At the r2SCAN+rVV10 level, orthorhombic W2RuCo5 intermetallic (Amm2) (-1.5% [010] uniaxial strain) shows a DOS within ~0.2 eV of EF of 0.844 states/eV per atom.